AlB$_3$As$_4$ (space group R3m, no. 160) (at the lattice parameters of AlB$_3$P$_4$) was studied in HSE06, where its computed band gap equals 0.00 eV.